DFT results

When layered hexagonal AlN [P63/mmc] (+0.75% biaxial strain in the (10-10) plane) is calculated with DFT (PBE), the theoretical energy gap is 3.17 eV. In experiments on unstrained AlN (phase not stated), the band gap is 5.9 eV (298 K, listed as indirect).

When SnGeO4 [P2/c, No. 13] (biaxially strained by +2% in the (001) plane) is calculated with SCAN (remark: doubtful), the directional harmonic mean hole mass ⟨1/mh*⟩⁻¹ is 3.106 m_0.

When NaYAsBr [R3m, No. 160] (at 6 GPa) is calculated with GW (G0W0 from PBE), the theoretical minimum direct band gap is 2.700 eV.

We ran DFT (PBEsol) on MnP-type NiSi [Pnma, No. 62] (at 8 GPa) and found that its maximum distance from Ni to its first-shell neighbors is 2.622 Å and its relative change in volume ΔV/V0 is -3.958 %.